{"formula": "gas-phase formation of TaCl2I3 and CH4 from Ta(CH3)Cl2I2 and HI by protonolysis", "xc": "ωB97X-D3(BJ)", "activation entropy at 298 K and 1 bar (from separated reactants, singlet path) [J/(mol K)]": -170.4, "zero-point contribution to the activation enthalpy (from separated reactants, singlet path) [kJ/mol]": 3.3}
{"formula": "gas-phase protolysis Ni(CH2CHCH2)Cp + H2O2 → Ni(OOH)Cp + CH3CHCH2", "xc": "ωB97X-D3(BJ)", "activation entropy at 298 K and 1 bar (from separated reactants, triplet path) [J/(mol K)]": -133.3, "zero-point contribution to the activation enthalpy (from separated reactants, triplet path) [kJ/mol]": -11.7}
{"formula": "the gas-phase protolysis Rh(cod)Cp + PH3 → Rh(PH2)(cod) + CpH", "case": "cod: 1,5-cyclooctadiene", "xc": "ωB97X-D3(BJ)", "activation entropy at 298 K and 1 bar (from separated reactants, singlet path) [J/(mol K)]": -160.3, "zero-point contribution to the activation enthalpy (from separated reactants, singlet path) [kJ/mol]": -0.9}
{"formula": "MoOCl3 + SiCl3 → MoOCl2 + SiCl4 (abstraction, gas phase)", "xc": "ωB97X-D3(BJ)", "activation entropy at 298 K and 1 bar (from separated reactants, triplet path) [J/(mol K)]": -196.0, "zero-point contribution to the activation enthalpy (from separated reactants, triplet path) [kJ/mol]": 4.1}
{"formula": "gas-phase reaction GaH2(CF3) → GaH + CHF3", "xc": "PBE0-D3(BJ)", "remark": "not checked against measurements", "activation entropy at 298 K and 1 bar (one step) [J/(mol K)]": 14}
{"formula": "gas-phase formation of Ta(CH3O)4Cl and HCl from Ta(CH3O)3Cl2 and CH3OH by protonolysis", "xc": "ωB97X-D3(BJ)", "activation entropy at 298 K and 1 bar (from separated reactants, singlet path) [J/(mol K)]": -166.2, "zero-point contribution to the activation enthalpy (from separated reactants, singlet path) [kJ/mol]": -5.1}